DFT results

In4NP2As (space group Pmm2, No. 25) by DFT (PBEsol) => bulk modulus 74 GPa
BeZnB (space group F-43m, No. 216) by AM05 => bulk modulus 143 GPa
Mg3ZnAg2 (space group P4/mmm) by PET-MAD-S 1.6 (machine-learned potential) => bulk modulus 62 GPa
InAl6P6As (space group R3m, No. 160) by revPBE0 => bulk modulus 83 GPa
Cd4ZnGa (space group P4/mmm, No. 123) by DFT (PBEsol) => bulk modulus 61 GPa
CsNa2P (space group R3m, No. 160) by MACE-MPA-0 (machine-learned potential) => bulk modulus 17 GPa
Ca3YAl8 (space group P3m1) by DFT (PBEsol) => bulk modulus 65 GPa
Ti4Mo3Rh (space group Pmmm) by MACE-MPA-0 (machine-learned potential) => bulk modulus 153 GPa
TiNiSi2 (space group P4/nmm, No. 129) by HSE06 hybrid DFT => bulk modulus 145 GPa
Zr5Al (space group Cmmm, No. 65) by DFT (PBEsol) => bulk modulus 102 GPa
BaSr2ZnSi2O8 (space group P-3m1, No. 164) by DFT (PBEsol) => bulk modulus 111 GPa
CaThI4Br2 (space group C2, No. 5) by HSE06+D3(BJ) => bulk modulus 17 GPa
LiZnSbO4 (space group I-4) by PBEsol+U => bulk modulus 46 GPa
Sr4Ir4AlGaSi2 (space group I4mm, No. 107) by PET-MAD-S 1.6 (machine-learned potential) => bulk modulus 54 GPa
La2YTl3Se6 (space group C2/m, No. 12) by DFT (PBEsol) => bulk modulus 42 GPa
PdRuF6 (space group R-3, No. 148) by SevenNet-0 (machine-learned potential) => bulk modulus 17 GPa
CrRh (space group P4/mmm, No. 123) by HSE06 hybrid DFT => bulk modulus 299 GPa
LiCa4Ga3N6 (space group Im-3m) by DFT-LDA => bulk modulus 76 GPa
In2Ga2Al3P7 (space group R3m, No. 160) by PET-OMat-S (machine-learned potential) => bulk modulus 73 GPa
Heusler VNi2Ga by DFT-LDA => bulk modulus 226 GPa
AgMg2GaSe4 (space group I-42m, No. 121) by DFT (PBEsol) => bulk modulus 53 GPa
Mg2Hf2Pd (space group I4/mmm) by PET-OMAD-S (machine-learned potential) => bulk modulus 69 GPa
LuInP2O8 (space group I-4m2, No. 119) by DFT (PBEsol) => bulk modulus 152 GPa
Heusler TiCu2In by DFT (PBEsol) => bulk modulus 135 GPa
InGa2Al2As5 (space group I-4m2, No. 119) by SevenNet-0 (machine-learned potential) => bulk modulus 56 GPa
TiMoS2Se2 (space group P-6m2, No. 187) by rVV10 => bulk modulus 48 GPa
NiZnGa (space group P4_2/mmc, No. 131) by DFT (PBEsol) => bulk modulus 120 GPa
TiAgCu (space group I4mm) by HSE06 hybrid DFT => bulk modulus 122 GPa
Ca2DyO3 (space group P-3m1) by MACE-MPA-0 (machine-learned potential) => bulk modulus 106 GPa
Pd6In3Mg2Ga (space group Cmmm, No. 65) by SevenNet-l3i5 (machine-learned potential) (remark: doubtful: it relaxed to a cell whose proportions differ from the given one's by over 8%) => bulk modulus 120 GPa
OsRu3Se8 (space group R-3, No. 148) by PET-OMAD-S (machine-learned potential) => bulk modulus 148 GPa
SrMg2P2 (space group P-3m1, No. 164) by PET-OMAD-S (machine-learned potential) => bulk modulus 54 GPa